Simulation summary

At the LC-ωPBE-D3(BJ)/SMD//B3LYP-D4 level, aqueous-phase scission of the germanium–oxygen bond in GeH₂(SiH₃)-OH (a molecular model for SiGe) by the F⁻ ion (explicit solvation by 3 further H2O, 1 mol dm⁻³ etchant, by an associative mechanism) (remark: this method missed its lab check) shows a Gibbs energy of the reactant complex relative to the separated reactants (25 °C) of 30.1 kJ/mol, a Gibbs energy of the first intermediate relative to the separated reactants (adduct, 25 °C) of 50.9 kJ/mol, a Gibbs energy of the second transition state relative to the separated reactants (H transfer, 25 °C) of 73.0 kJ/mol, a Gibbs energy of the second intermediate relative to the separated reactants (adduct, 25 °C) of 72.4 kJ/mol and a Gibbs energy of the product complex relative to the separated reactants (25 °C) of 51.4 kJ/mol.
At the r2SCAN level, MgF₂(110) surface (space group P4₂/mnm) (rutile structure, 16.3 Å thick slab, F-terminated on both sides, relaxed in a (1×1) surface cell, cleaved between atomic planes 0.69 Å apart, topmost F atom) shows an outward displacement from the bulk site of 0.02 Å, a lateral displacement from the bulk site of 0.00 Å, a Bader charge of -0.85 e and a shortest F-Mg distance of 1.891 Å.
At the r2SCAN on r2SCAN+rVV10 geometries level, the adsorbed product of the step O-H* + O-Sn(NMe2)3* → (O)2Sn(NMe2)2* + HNMe2 (earlier: Sn(NMe2)4 binds at O-H and loses NMe2 as HNMe2) on a-SiO₂ with OH coverage of 4.1 nm⁻² (surface coverage 0.69 nm⁻²) (remark: one small patch, and a learned potential made the glass; the surface is metastable, as it has a lower form; the product may have lower forms) shows a shift of the vacuum level by the adsorbate (relative to the adsorbate-free surface) of -0.76 eV.
According to RPBE, an isolated Cu adatom on Co(0001) with 25% Zr in the top layer (remark: not checked against measurements; the added element's arrangement is assumed) has a hopping diffusion barrier in the easiest direction of 0.583 eV.
According to CCSD(T)//ωB97X-D3(BJ), the gas-phase dissociative electron attachment e⁻ + tBuNH2 → CH3C(CH2)(CH3)NH2 + H⁻ (parent molecule: tert-butylamine) (remark: not checked against measurements) has a thermochemical threshold energy at 0 K of 3.60 eV.
According to LC-ωPBE-D3(BJ)/SMD//B3LYP-D4, the aqueous cleavage of the In-O bond of In(OH)2(H2O)-OSi(OH)3 (a cluster model of a silicate of In) by water (3 further explicit waters, in pure water, hydrolysis) (remark: this method missed its lab check; includes the metal's uptake of water; the metal may hold too few waters; forms with a further bridge, which can be much lower, were left out) has a Gibbs energy of the reactant complex relative to the separated reactants (25 °C) of -23.0 kJ/mol, a Gibbs energy of the transition state relative to the separated reactants (In-O breaks, 25 °C) of 7.7 kJ/mol and a Gibbs energy of the product complex relative to the separated reactants (25 °C) of -10.7 kJ/mol.
At the RPA@PBEsol//r2SCAN+rVV10 level, TiCl₄ adsorbate on a hydroxylated monoclinic HfO₂(001) surface with a bridging OH coverage of 7.6 per nm² (molecular adsorbate, areal density 0.95 nm⁻²) (remark: not checked against measurements) shows an adsorption energy (negative if bound) of -1.92 eV.
According to r2SCAN, Cu at the Σ11 (113)[1-10] symmetric tilt grain boundary in fcc Ir (substituting for Ir, 8.16 solute atoms per nm²) has a shortest Cu-Ir distance of 2.51 Å, a shortest Cu-Cu distance of 2.72 Å, a Bader charge of the Cu solute of 0.33 e and an expansion normal to the boundary, relative to the clean one of -0.14 Å.